When cubic HfO2 (space group No. 225) is calculated with PBE, the ΔE relative to P21/c is 89.81 meV atom⁻¹.